Simulation summary

Compound, System, Functional, Remark, Result
decomposition of adsorbed Rh(CH2CHCH2)3 to adsorbed Rh(CH2CHCH2)2 and adsorbed CH2CHCH2 on the Rh(211) surface, -, r2SCAN+rVV10//rev-vdW-DF2, this method puts whole depositions too far uphill; the slab's lower magnetic state isn't used, "reaction energy relative to isolated adsorbed species, without coadsorbate interactions -1.36 eV"
amorphous Al2O3 with 7.2 OH/nm², "reaction O-H* + Mo(NtBu)2(NMe2)2 → O-Mo(NtBu)2(NMe2)* + HNMe2 (Mo(NtBu)2(NMe2)2 = bis(tert-butylimido)bis(dimethylamido)molybdenum) at a full inhibitor layer of bis(dimethylamino)dimethylsilane (bound by SiMe2(NMe2)2 + H* → SiC4H12N* + C2H7N; 1.8 per nm²), in-plane cell area 1.11 nm²", r2SCAN+rVV10, not checked against measurements; one patch of a glass that a learned potential made; the slab has a lower form, ΔE_rxn (separated reactants → adsorbed products) -0.08 eV
splitting of SiClN(CH3)2* into N(CH3)2* and SiCl* on the C54-TiSi2(111) surface with silicon as the outermost layer, -, optB88-vdW//rev-vdW-DF2, not checked against measurements, "reaction energy relative to isolated adsorbed species, without coadsorbate interactions 0.24 eV"
bare Mo(110), "reaction HexSH → C6H13S* + H* (by S-H scission; HexSH = hexanethiol), 1.12 nm² cell", r2SCAN+rVV10, not checked against measurements, ΔE_rxn (separated reactants → adsorbed products) -4.04 eV
"acac loss from adsorbed RuO(acac), giving RuO* + acac*, on Ru(10-11)", acac: acetylacetonate, r2SCAN+rVV10//rev-vdW-DF2, this method puts whole depositions too far uphill, "reaction energy relative to isolated adsorbed species, without coadsorbate interactions -0.24 eV"
amorphous SiO2 with 4.1 OH per nm², "reaction O-H* + MoO2Br2 → O-MoO2Br* + HBr, 1.45 nm² cell", optB88-vdW//r2SCAN+rVV10, not checked against measurements; one patch of a glass that a learned potential made; the slab has a lower form, ΔE_rxn (separated reactants → adsorbed products) -0.26 eV; overall energy change of reaction from isolated reactants to isolated products 0.13 eV; by-product desorption energy 0.39 eV
elementary step CH3N(C)CH2* + * → CH3N(C)CH* + H* on W(110), -, RPBE//rev-vdW-DF2, not checked against measurements, "reaction energy relative to isolated adsorbed species, without coadsorbate interactions -0.40 eV"
a-Si3N4 surface bearing 4.3 NH2 groups and 4.3 NH groups per nm², "reaction N-H* + Si(nPr)(OMe)3 → N-Si(nPr)(OMe)2* + MeOH (Si(nPr)(OMe)3 = trimethoxy(propyl)silane), in-plane cell area 1.16 nm²", optB88-vdW//r2SCAN+rVV10, not checked against measurements; its edge-sharing tetrahedra may be unusually reactive; one patch of a glass that a learned potential made; the slab has a lower form, ΔE_rxn (separated reactants → adsorbed products) -0.83 eV; overall energy change of reaction from isolated reactants to isolated products -0.25 eV; by-product desorption energy 0.59 eV
"amorphous HfO2 with 6.7 OH per nm², carrying the product of Ru(dmbd)(CO)3 → Ru(dmbd)(CO)2* + CO", "reaction Ru(dmbd)(CO)2* + H2 → Ru(dmbd)(CO)2(H2) (which leaves the surface), 1.19 nm² cell", rev-vdW-DF2//r2SCAN+rVV10, not checked against measurements; one patch of a glass that a learned potential made; the precursor's own reaction is doubtful; the reference surface relaxed to a lower form, ΔE_rxn (separated reactants → adsorbed products) -0.11 eV; overall energy change of reaction from isolated reactants to isolated products 0.68 eV; by-product desorption energy 0.79 eV
"MoSi2(10-11) surface reaction SiH2I* → SiH2* + I* (hexagonal crystal structure, Si-terminated slab)", -, optB88-vdW//rev-vdW-DF2, not checked against measurements; the surface itself rearranges, "reaction energy relative to isolated adsorbed species, without coadsorbate interactions -0.52 eV"
"silicon oxycarbide (amorphous, 9 at% C, 0 at% H, model formula Si42C10O64)", "reaction Si-O + NH3 → Si-NH2 + H-O of one molecule with one Si-O bond, a single typical 1.61 Å bond between the attacked Si (bound to 4 O) and the leaving O (bound to 2 Si, bond angle 129°)", r2SCAN+rVV10, this method missed its lab check on reaction energies; the glass is a bond-switching model; the attacked bond doesn't fully break, "energy change on reaction, starting from the free gas and the gas-free glass (negative when favoured) 0.81 eV"
hfac* + CH3OH* → Hhfac* + CH3O* on Ir(111), "Hhfac: hexafluoroacetylacetone (enol), hfac: hexafluoroacetylacetonate", RPBE//rev-vdW-DF2, not checked against measurements, "reaction energy relative to isolated adsorbed species, without coadsorbate interactions 0.28 eV"
"Cu (111), bare", "reaction [C6H5S]* + HfCp(NMe2)3 → NMe2* + [C6H5S]Hf(C5H5)(NMe2)2 (HfCp(NMe2)3 = (cyclopentadienyl)tris(dimethylamido)hafnium) at a full inhibitor layer of benzenethiol (bound by PhSH → C6H5S* + ½ H2; 5.4 per nm²), less one molecule per cell,, in-plane cell area 1.48 nm²", rev-vdW-DF2//r2SCAN+rVV10, "not checked against measurements; a surface atom is drawn up, over an unknown barrier; the separated products may be too high", overall energy change of reaction from isolated reactants to isolated products 2.46 eV
splitting of chemisorbed TaI3 into adsorbed TaI2 and an iodine adatom on Si-terminated TaSi2(10-12), -, r2SCAN+rVV10//rev-vdW-DF2, this method puts whole depositions too far uphill; the surface itself rearranges, "reaction energy relative to isolated adsorbed species, without coadsorbate interactions -0.10 eV"
H2O* + I* → HI* + OH* step on the (0001) surface of Co, -, rev-vdW-DF2, not checked against measurements, "reaction energy relative to isolated adsorbed species, without coadsorbate interactions 1.40 eV"
reaction Ru(chd)* → Ru(cyclo[CH2CHCHCHCHCH])* + H* on Al-terminated RuAl(100), "chd: 1,3-cyclohexadiene", r2SCAN+rVV10//rev-vdW-DF2, this method puts whole depositions too far uphill, "reaction energy relative to isolated adsorbed species, without coadsorbate interactions 0.45 eV"
dissociation of adsorbed CH3NH into adsorbed CH3N and H on the Al/Rh-terminated RhAl(110) surface, -, r2SCAN+rVV10//rev-vdW-DF2, not checked against measurements, "reaction energy relative to isolated adsorbed species, without coadsorbate interactions -0.26 eV"
reaction Ni(CH2CHCH2)(Cp)* + O* → Ni(cyclo[CCHCHCHCH])(CH2CHCH2)* + OH* on Ni(111), -, r2SCAN+rVV10//rev-vdW-DF2, this method puts whole depositions too far uphill, "reaction energy relative to isolated adsorbed species, without coadsorbate interactions -1.81 eV"
TiCl4* dissociation to TiCl3* + Cl* over Si-terminated TiSi(210) (lattice constants b < c < a), -, RPBE//rev-vdW-DF2, this method puts whole depositions too far uphill, "reaction energy relative to isolated adsorbed species, without coadsorbate interactions -0.27 eV"